Compound & Space group & Case & Functional & Remark & Energy of substitution [eV] \\
\hline
SiGe & #25 & C substituting for Ge (C_{Ge}) (site 3 of 4), 1 in 12 & PET-OMAD-S (machine-learned potential) & - & 1.43 \\
ZnSiN2 & #160 & Al substituting for Si (Al_{Si}), 1 in 7 & rev-vdW-DF2 & doubtful: it includes the strain energy of another functional's geometry & -0.91 \\
Ta2NbN3 & #174 & W substituting for Ta (W_{Ta}) (3-fold site), 1 in 12 & DFT-PBEsol & - & 1.75 \\
VCoSb & F-43m & Ta substituting for V, 1 in 8 & DFT-PBEsol & - & -0.14 \\
HfSnS4 & P3m1 & P substituting for S (site 3 of 4), 1 in 16 & r2SCAN+D3(BJ) & - & 3.09 \\
MgZnO2 & P4/mmm & Li substituting for Zn, under -1.5% of biaxial strain in the (001) plane, 1 in 8 & DFT-PBEsol & - & -0.44 \\
HfZrO4 & #7 & N substituting for O (N_{O}) (site 4 of 4), 1 in 16 & SevenNet-l3i5 (machine-learned potential) & - & 5.35 \\
PdNi3Si4 & Pm & Cu substituting for Ni (site 3 of 3), 1 in 12 & DFT-PBE & doubtful: it includes the strain energy of another functional's geometry & 1.22 \\